Computed values

| Formula | Space group | Functional | Remark | net spin moment [Bohr magnetons per atom] |
|---|---|---|---|---|
| monoclinic barium niobium oxide Ba7Nb28O43 | P2/m | r²SCAN | the magnetic order is undecided | 0.00 |
| Be2AsBr | I-42d | r2SCAN+rVV10 | - | 0.00 |
| monoclinic titanium tantalum rhenium nitride TiTa5Re10N24 | C2 | r²SCAN | the magnetic order is undecided | 0.04 |
| trigonal Sc2Hf2C3Cl2 | P-3m1 | r²SCAN | - | 0.00 |
| rhombohedral barium gold bromide Ba4Au2Br | R-3m | r2SCAN+rVV10 | the magnetic order is undecided | 0.11 |
| orthorhombic nickel selenide Ni2Se3 | Pbcn | r2SCAN+rVV10 | the magnetic order is undecided | 0.00 |
| tetragonal Au4SnS2F4 | P4/mnc | r2SCAN+rVV10 | - | 0.00 |
| monoclinic nickel aluminum oxide Ni5Al2O8 | C2/m | r2SCAN+U | - | 0.13 |